First-principles data

SOGGA11 gives neutral V_La in CaMgLaAg [P4mm] (32-atom cell, from the pure elements) (remark: doubtful: the cell isn't fully relaxed) a formation energy of 0.53 eV.

r2SCAN predicts that Cr_W in HfWRuC [P-6m2] (1 in 8) has a substitution energy of 0.67 eV.